First-principles data

lead(IV) oxide(001) surface (C2/m), slab thickness = 8.4 Å; HSE06; calculated energy gap: 1.21 eV [lab value: bulk PbO2 (β, P42/mnm): optical gap 1.7 eV]
In<sub>5</sub>SbTe<sub>9</sub> (P31m); HSE12s; calculated energy gap: 0.00 eV